First-principles data

Cs2CdNiF6 (Fm-3m) | PBEsol (remark: not the ground state) | G_VRH: 32.88 GPa | E_Hill: 85.58 GPa | C11: 119.7 GPa | C12: 47.84 GPa | C44: 31.00 GPa | frequency of the highest optical mode at Γ in the computed cell: 444.1 cm⁻¹
Ir3VY2 (R-3m, No. 166), neutral Y-on-Ir antisite defect (Y_{Ir}), 24-atom cell | optB88-vdW | density of states within about 0.4 eV of the Fermi energy: 0.636 states/eV per atom
MgNiSi (P4/nmm), neutral Ni-on-Mg antisite, 48-atom cell, from the pure elements | PBEsol | formation energy: 0.86 eV
PtTa8 (Fmmm, No. 69), W atom occupying a Ta lattice site (WTa) (next to 8 Ta), 1 in 32 | PET-OMat-S (machine-learned potential) | substitution energy: -0.15 eV